TiRhAgAl [I-4m2] by HSE06 => near-Fermi-level density of states (DOS, window half-width ≈ 0.2 eV) 0.653 states/eV per atom, mean carrier speed at the Fermi energy 3.213 10⁵ m/s